DFT results

Q: What does DD-r2SCAN give for Mg on Cu's site in Cu2O (space group Pn-3m) (in its lowest form at each charge) (remark: not checked against measurements)?
A: The Ω_rel for q = +1 with EF at the valence-band maximum is -11.4 Å^3, the relaxation volume (charge state +1, electron reservoir at the CBM) is -8.1 Å^3, the biaxial strain coefficient of the defect formation energy ((001) plane, tensile positive), lowest value over all orientations, charge state +1, Fermi energy at the valence-band edge is 4 meV/%, the (dE_f/dε_∥)_max over orientations, (001) biaxial strain, tension positive, q = +1, EF = E_VBM is 59 meV/%, the dE_f/dε for uniaxial stress ∥ [110] (ε > 0 in tension, q = +1, EF = E_VBM, min. over orientations) is -2 meV/% and the maximum strain derivative of the defect formation energy over orientations, uniaxial tension along [110], charge state +1, Fermi level at the VBM is 27 meV/%.

Task: estimate the optB88-vdW//rev-vdW-DF2 result for Ru(PF3)4 surface species on a RuAl(100) slab with aluminum termination (remark: the same calculation in rev-vdW-DF2 missed its lab check; some starts fell apart, so it may be short-lived).
Answer: formation energy taking Ru(s), HF(g), PH3(g) and H2(g) as the reference states -10.43 eV

Task: estimate the RPBE at r2SCAN's lattice result for B on Mg's site next to Na on Mg's site in MgO (space group Fm-3m) (charge 0, Cs symmetry, local vibrational mode: the 3rd highest of 4, mostly of atoms other than the defect's B and Na) (remark: its lab check passed, but had no case like this).
Answer: vibrational frequency in the harmonic approximation 833 1/cm

Task: estimate the r2SCAN ΔSCF on r2SCAN+rVV10 geometries result for a surface O atom (bonded to Si, and to Zn of the adsorbate; 0.3 Å below the adsorbate-free surface's top heavy atom) beside the adsorbed product of the step O-SiMe3* + ZnEt2 → O-ZnEt* + SiMe3Et (earlier: SiMe3(NMe2) binds at O-H and loses NMe2 as HNMe2) on (101)-oriented α-cristobalite SiO2 with a single-silanol surface concentration of 4.9 × 10¹⁴ cm⁻² (θ = 0.61 nm⁻²) (remark: its lab check passed, but had no case like this; the product may have lower forms).
Answer: O 1s XPS binding energy referred to the vacuum level of the surface before adsorption and calibrated to a single measured peak 536.33 eV, ΔEB(O 1s) relative to the substrate line -1.64 eV, O 1s initial-state shift vs. the substrate line -1.21 eV and O 1s final-state shift vs. the substrate line -0.43 eV

Q: What does B3LYP-D4/C-PCM give for the third transition state in the aqueous cleavage of the Si-N bond of Si(NH2)2F-NHSiH3 (a cluster model of silicon nitride) by HO2⁻ (keeping its O-O bond) (3 further explicit waters, etchant at 1 mol/L, associative path; at this point: Si-N breaks)?
A: The Si–N distance to the leaving group is 2.868 Å and the imaginary-mode frequency νi (magnitude) is 55 1/cm.

Q: What does r²SCAN give for a Be substitutional on C (Be_C) in 4H-silicon carbide (lowest formation energy configuration for each q) (remark: the same atoms are lower as another defect; the spin is unsure; not checked against measurements)?
A: The lowest eigenvalue of the elastic dipole tensor in charge state 0 (positive for lattice expansion) is 9.5 eV, the P2 (q = 0), elastic dipole tensor eigenvalue with P1 ≤ P2 ≤ P3 (positive for expansion) is 9.5 eV and the highest principal component of the elastic dipole tensor, P_max (charge state 0, positive for expansion of the host) is 20.7 eV.

Task: estimate the r2SCAN+rVV10 result for SiBr4 adsorbed on hydroxylated monoclinic HfO2(-111) with 2.3 × 10¹⁴ terminal and 2.3 × 10¹⁴ bridging OH per cm² (molecular adsorbate, areal density 0.76 nm⁻²) (remark: partly dissociated, with a bond stretched by over 18%; distant slab atoms move, so it may depend on the cell's size; at best metastable, as a reacted form is lower in r2SCAN+rVV10).
Answer: min. d(Br–Hf), adsorbate Br to surface Hf 2.81 Å, min. d(Si–O), adsorbate Si to surface O 1.71 Å and maximum change in Br–Si bond length upon adsorption 0.430 Å

Q: What does transition-state theory with Eckart tunneling on ωB97M-V//ωB97X-D3(BJ) give for the gas-phase protolysis Ru(EtCp)(dmpd) + CH3OH → Ru(CH3O)(EtCp) + Hdmpd (Hdmpd: 2,4-dimethyl-1,3-pentadiene, dmpd: 2,4-dimethylpentadienyl) (remark: this method missed its lab check on rates)?
A: The log10 per-collision reaction probability (HPL, 100 °C) is -20.9, the log10 per-collision reaction probability (HPL, 200 °C) is -16.0, the log10 per-collision reaction probability (HPL, 300 °C) is -13.7 and the log10 per-collision reaction probability (HPL, 400 °C) is -12.5.

Q: What does r2SCAN+rVV10 give for the reaction MoCl5 → MoCl4* + Cl* on clean (100)-oriented TiN surface (1.16 nm² surface unit cell) (remark: this method missed its lab check on barriers)?
A: The activation barrier relative to the adsorbed state is 0.94 eV and the transition-state energy relative to the separated reactants is -5.63 eV.

Task: estimate the HSE06 on r2SCAN geometries result for an In atom (neighbours O at 2.09, 2.13, 2.18, 2.21, 2.26 and 2.34 Å; nearest metal Zn at 2.93 Å; 5.14 Å from the defect) at an O vacancy (charge +1; the missing O was bonded to 2 In and 1 Ga; nearest metals Ga at 1.3 Å, In at 1.9 Å, In at 2.7 Å, Ga at 3.3 Å and Zn at 3.6 Å) in low-density a-InGaZnO4 model with ρ = 5.53 g·cm⁻³ (remark: not checked against measurements; a learned potential made the glass; this method's Ga and In couplings were 30 to 70% too small in two measured radicals; the isotropic part lacks core polarization; this form is never the stable one in HSE06).
Answer: Fermi contact term for ¹¹⁵In 54.3 MHz, principal ¹¹⁵In hyperfine coupling constant of least magnitude 52.6 MHz, intermediate-magnitude principal value of the ¹¹⁵In hyperfine tensor 52.9 MHz and largest-magnitude principal value of the ¹¹⁵In hyperfine tensor 57.4 MHz

Q: What does r²SCAN give for an extra In atom in porous organosilicate glass (SiCOH) with two methyl groups to three Si (q = +1, ensemble mean over amorphous models, lowest-energy site in each) (remark: the glass is a bond-switching model)?
A: The atoms-in-molecules (AIM) charge on In is 0.88 e and the net magnetic moment (spin) is 0 μ_B.

Q: What does transition-state theory on PBEsol give for an individual Rh ad-atom on Rh(111) whose topmost layer has one in four atoms replaced by In (remark: not checked against measurements; the added element's arrangement is assumed)?
A: The per-path rate constant for hopping in the lowest-barrier direction at 25 °C is 4.3 s⁻¹, the per-path rate constant for hopping in the lowest-barrier direction at 100 °C is 890 s⁻¹, the per-path rate constant for hopping in the lowest-barrier direction at 250 °C is 390000 s⁻¹ and the per-path rate constant for hopping in the lowest-barrier direction at 400 °C is 1.1e+07 s⁻¹.